Simulation summary

Crystal	Symmetry	Case	Method	Remark	Result	measured
CaBi2	-	(001)-oriented slab, approximately 9 Å thick, with La on the outermost Ca sites	DFT-LDA	doubtful	electronic density of states near the Fermi level (within about 0.2 eV) 0.510 states/eV per atom	-
1T-FeCl2	P-3m1	-	DFT-LDA	-	electronic density of states near the Fermi level (within about 0.2 eV) 0.827 states/eV per atom; mean Fermi velocity ⟨vF⟩ 1.382 10⁵ m/s; spin polarization ratio near the Fermi energy -100 %; maximum site-projected spin moment 3.386 Bohr magnetons	FeCl2 (rhombohedral, R-3m): ordered moment 4.5 μB (for Fe, neutron diffraction)
monoclinic Ta2NbGe3Si3	C2	-	GGA-PBEsol	-	electronic density of states near the Fermi level (within about 0.2 eV) 0.371 states/eV per atom	-
trigonal Pt3Se4Te2	P3m1	2D sheet, 1L	PBE+D3(BJ)	-	electronic density of states near the Fermi level (within about 0.2 eV) 0.268 states/eV per atom	-
HfVO4	Cmmm	(010) surface, 13.2 Å film	r2SCAN meta-GGA	-	electronic density of states near the Fermi level (within about 0.2 eV) 0.154 states/eV per atom; spin polarization ratio near the Fermi energy 100 %; maximum site-projected spin moment 0.883 Bohr magnetons	-
orthorhombic HfTiSi2	Pmn2_1	-	optB88-vdW	-	electronic density of states near the Fermi level (within about 0.2 eV) 0.272 states/eV per atom	-
orthorhombic ZrTiNbN3(010)	Imm2	6.6 Å thick layer	r2SCAN meta-GGA	-	electronic density of states near the Fermi level (within about 0.2 eV) 0.364 states/eV per atom	-
tetragonal ZrCrRu2	P4/mmm	-	GGA-PBE	-	electronic density of states near the Fermi level (within about 0.2 eV) 1.044 states/eV per atom; mean Fermi velocity ⟨vF⟩ 2.445 10⁵ m/s; spin polarization ratio near the Fermi energy 72.61 %; maximum site-projected spin moment 2.307 Bohr magnetons	-
B2 RuTi	Pm-3m	(110) surface, 8.6 Å film	GGA-PBE	-	electronic density of states near the Fermi level (within about 0.2 eV) 0.718 states/eV per atom	-
Pd2Au3Ag	C2/m	(100) surface, 11.6 Å film	GGA-PBEsol	doubtful	electronic density of states near the Fermi level (within about 0.2 eV) 0.445 states/eV per atom	-
L10 CoPt(110)	P4/mmm	9.4 Å thick layer	GGA-PBEsol	-	electronic density of states near the Fermi level (within about 0.2 eV) 1.405 states/eV per atom; spin polarization ratio near the Fermi energy -70.78 %; maximum site-projected spin moment 2.083 Bohr magnetons	-
trigonal NiCo2SiGe(11-20)	P3m1	7.6 Å thick layer	GGA-PBE	-	electronic density of states near the Fermi level (within about 0.2 eV) 0.998 states/eV per atom	-
MoGe2	Pnma	(100) surface, 12.6 Å film	r2SCAN meta-GGA	-	electronic density of states near the Fermi level (within about 0.2 eV) 0.440 states/eV per atom	-
1T-VS2	-	-	DFT-LDA	-	electronic density of states near the Fermi level (within about 0.2 eV) 0.655 states/eV per atom; mean Fermi velocity ⟨vF⟩ 3.583 10⁵ m/s	-
SrCu2Sb2	P4/nmm	(100) surface, 11.5 Å film	vdW-DF	-	electronic density of states near the Fermi level (within about 0.2 eV) 0.324 states/eV per atom	-
tetragonal VSb2	I4/mcm	-	r2SCAN meta-GGA	-	electronic density of states near the Fermi level (within about 0.2 eV) 0.689 states/eV per atom	-